DFT-r2SCAN run on beta-Ge3N4 in P63/m, Li substituting for Ge, 1 in 18 (remark: doubtful) finished: ΔE_sub = 4.54 eV
DFT-r2SCAN run on intermetallic Be₂Hf in P6/mmm, Li_Be defect, 1 out of 24 finished: cell parameter a = 3.801 Å, c-axis lattice parameter = 3.165 Å, average nearest-neighbor distance at the 3-coordinate dopant site = 2.262 Å, volume change per atom = 1.206 %
DFT-r2SCAN run on ZnTiN2 in I-42d, neutral Zn-on-N antisite, 40-atom cell finished: mean outward relaxation of the nearest neighbours around the defect = 0.294 Å, max. displacement of host atoms = 0.581 Å
OFR2 run on body-centered cubic molybdenum, Sc_Mo defect, 1 out of 32 (remark: doubtful) finished: DOS within ~0.4 eV of E_F = 0.594 states/eV per atom
GLLB-SC run on HfZrSe4I4 in P1 finished: CBM effective mass = 1.66 m_e
DFT-HSE06 run on iridium palladium silicide (Ir₂PdSi₂) in P4/mbm, (100) facet, film thickness 17.5 Å finished: theoretical band gap = 0.00 eV
DFT-PBEsol run on In₆Pt₂PrLaMg₂ in Pmm2 finished: volumetric mass density = 8.713 g/cm3, mean nearest-neighbor separation = 2.788 Å, cell parameter a = 4.339 Å, lattice parameter b = 8.277 Å, c-axis lattice parameter = 7.470 Å, La–neighbour distance averaged over the 13 closest atoms = 3.420 Å
r2SCAN+rVV10 run on TiAu4 in C2/m, Ga substituting for Au, 1 in 24 finished: ΔE_sub = 0.67 eV